crystal & space group & system & method & remark & A$_{iso}$(⁷⁵As) [MHz] & ⁷⁵As dipolar hyperfine coupling A$_{dip}$ (A∥ = A$_{iso}$ + 2A_dip) [MHz] \\
\hline
zinc-blende gallium arsenide & F-43m, no. 216 & arsenic-site oxygen (O$_\text{As}$), charge 0, spin 1/2, about C3v symmetry, nucleus: As with 4 Ga at 2.44 to 2.46 Å, 2.46 Å from the atom with the most spin, mean of 3 alike & PBEsol on HSE06 geometries & this charge is never the stable one; the isotropic part lacks core polarization; in a test radical the isotropic part was over 25% off the all-electron value & 59.2 & 12.5 \\